## interstitial C at the coincidence interface of B20 CoSi(001) with Ru(0001), ground-state site, 1 solute atom / 0.96 nm², 5:15 surface-cell match, in-plane rotation 11.6°, strain in Ru 2.5% and -1.4%
DFT (r2SCAN) results
remark: an idealized interface, with no sites tried inside the Ru; the host has moments that may be an artifact; the interface was relaxed in a higher electronic state
nearest Ru neighbour distance from the C solute: 1.97 Å
nearest Si neighbour distance from the C solute: 1.99 Å
nearest Co neighbour distance from the C solute: 1.99 Å
net Bader charge of the C solute: -1.27 e
Hirshfeld magnetic moment on the C solute atom: 0.00 Bohr magnetons
site volume of the C solute from Voronoi tessellation: 8.4 Å3

## RuAl(110)/TiN(111) CSL heterointerface (N-terminated TiN) with interstitial C, optimal segregation site, A = 1.64 nm² per solute, coincidence lattice of 13:21 surface meshes, azimuthal rotation 11.3°, TiN strained by 1.7% and -1.2%
DFT (r2SCAN) results
remark: an idealized interface, with no sites tried inside the TiN
nearest Ru neighbour distance from the C solute: 1.97 Å
nearest Al neighbour distance from the C solute: 1.97 Å
net Bader charge of the C solute: -1.58 e
site volume of the C solute from Voronoi tessellation: 8.3 Å3

## C at the (10-11)[1-210] symmetric tilt grain boundary in hcp Ru, most stable site, one solute atom per 0.66 nm²
DFT (r2SCAN) results
nearest Ru neighbour distance from the C solute: 1.99 Å
net Bader charge of the C solute: -0.86 e
site volume of the C solute from Voronoi tessellation: 8.7 Å3